Calculations on a two-dimensional (2D) nanosheet of TaSnS₂Se₂ with MS2 (remark: doubtful) yield a work function of 5.21 eV.
With PBE, we obtain for a sheet of PbGeCTe (remark: doubtful) a work function of 3.16 eV.